{"compound": "monoclinic Ca2PtCu(001) slab", "space_group": "P2_1/m", "system": "slab: large", "method": "RPBE", "O adsorption energy (RPBE) [eV]": -0.99}
{"compound": "hexagonal Hg7Cd4", "space_group": "P-6m2", "method": "DFT (r2SCAN)", "average volume per atom [Å³ per atom]": 24.4}
{"compound": "trigonal Ba4Ir2O9", "space_group": "P-3m1", "method": "DFT (r2SCAN)", "remark": "the magnetic order is undecided", "largest site-resolved magnetic moment [μ_B]": 0.80, "spontaneous magnetization [T]": 0.20, "absolute spin polarisation at the Fermi level [%]": 100, "ferromagnetic stabilization energy relative to the lowest competing magnetic order [meV per magnetic atom]": 2}
{"compound": "tetragonal W3Ge4(114) slab", "space_group": "I4/mmm", "method": "DFT (r2SCAN)", "specific surface energy [J/m2]": 1.75}
{"compound": "Ta5NbC6", "space_group": "C2/m", "method": "DFT (r2SCAN)", "magnetization M [μ_B/atom]": 0.00}
{"compound": "tetragonal FeNi4", "space_group": "I4/m", "method": "DFT (r2SCAN)", "Wulff shape elongation": 1, "Wulff shape flatness": 1.002, "Wulff-averaged surface energy [J/m2]": 2.27, "formation energy of a 5 nm nanoparticle [eV atom⁻¹]": 0.136, "degree of sphericity of the equilibrium crystal habit": 0.93}
{"compound": "fergusonite lutetium niobate", "space_group": "C2/c", "method": "DFT (r2SCAN)", "ρ_calc [g/cm^3]": 7.75, "decomposition energy ΔEd (compound minus competing phases) [meV per atom]": -105, "cohesive energy of the solid [eV atom⁻¹]": 7.11}
{"compound": "tetragonal AgCuCdSiS4(001) slab", "space_group": "I-4", "method": "r2SCAN+rVV10", "specific surface energy [J/m2]": 0.50}
{"compound": "hexagonal Y3InN2(0001) slab", "space_group": "P6_3/mmc", "method": "DFT (r2SCAN)", "specific surface energy [J/m2]": 1.48}
{"compound": "Pd3Zn", "space_group": "Pm-3m", "method": "DFT (r2SCAN)", "average volume per atom [Å³ per atom]": 14.5}
{"compound": "rhombohedral Pt3Te8", "space_group": "R-3", "method": "DFT (r2SCAN)", "modulus of rigidity (G) [GPa]": 32, "elastic modulus [GPa]": 78}
{"compound": "Si2BAs", "space_group": "I-42d", "system": "(101) surface", "method": "DFT (r2SCAN)", "specific surface energy [J/m2]": 1.55}
{"compound": "La2Te2S", "space_group": "Cmc21", "method": "r2SCAN+rVV10", "bulk modulus B [GPa]": 51}
{"compound": "lanthanum hafnate pyrochlore", "method": "hybrid DFT (HSE06)", "calculated smallest direct gap [eV]": 5.95, "calculated electronic band gap Eg with SOC included [eV]": 5.87, "ρ_calc [g/cm^3]": 7.95, "decomposition energy ΔEd (compound minus competing phases) [meV per atom]": -66, "experiment": "density = 7.84 g/cm³ (pyrochlore); La2Hf2O7 (Fd-3m): band gap = 5.6 eV (film, photoconductivity)"}
{"compound": "rhombohedral GaGeSe(0001) slab", "space_group": "R-3m", "method": "r2SCAN+rVV10", "ionisation energy [eV]": 5.16}
{"compound": "tetragonal Ti2WSi2(211) slab", "space_group": "P4/mbm", "method": "DFT (PBEsol)", "specific surface energy [J/m2]": 2.41}
{"compound": "hexagonal ditantalum nitride(21-31) slab", "space_group": "P-31m", "method": "DFT (r2SCAN)", "specific surface energy [J/m2]": 2.82}
{"compound": "I-Cu2MoS4", "space_group": "I-42m", "method": "DFT (r2SCAN)", "electronic part of the relative permittivity at the r²SCAN level": 6.88}
{"compound": "trigonal Nb2MoO6", "space_group": "P-31m", "method": "r2SCAN+rVV10", "largest site-resolved magnetic moment [μ_B]": 1.57, "spontaneous magnetization [T]": 0.00, "ferromagnetic stabilization energy relative to the lowest competing magnetic order [meV per magnetic atom]": -31}
{"compound": "orthorhombic Sr5Sn2P6", "space_group": "Pbam", "method": "DD-r2SCANH with spin-orbit coupling", "offset of the lowest direct gap above the band gap computed with DD-r²SCANH [eV]": 0.04}
{"compound": "triclinic NiV9O15", "space_group": "P-1", "method": "r2SCAN+rVV10", "remark": "the magnetic order is undecided", "magnetization M [μ_B/atom]": 0.60}
{"compound": "triclinic LuBi23Ge2O40", "space_group": "P1", "method": "r2SCANh", "magnetization M [μ_B/atom]": 0.00}
{"compound": "cubic Au7Hg", "space_group": "Fm-3m", "method": "r2SCAN+rVV10", "magnetization M [μ_B/atom]": 0.00}
{"compound": "monoclinic lutetium pyrogermanate", "space_group": "C2/m", "method": "DFT (r2SCAN)", "Wulff shape elongation": 1.046, "Wulff shape flatness": 1.26, "fractional area of the dominant set of symmetry-equivalent faces on the Wulff polyhedron [%]": 40, "Wulff-averaged surface energy [J/m2]": 1.18, "formation energy of a 5 nm nanoparticle [eV atom⁻¹]": -2.675, "degree of sphericity of the equilibrium crystal habit": 0.90}